Simulation summary

According to r2SCAN+rVV10, an O vacancy near the interface of amorphous HfO2 on monolayer WS2 (3.2 Å into the amorphous HfO2 from interface 1, at a site bonded to 3 Hf) (remark: one site in one model; a lower structure may be missing; the same calculation in HSE06 missed its lab check) has an energy separation from the monolayer WS$_2$ VBM up to the (+2/+1) transition level of 1.37 eV.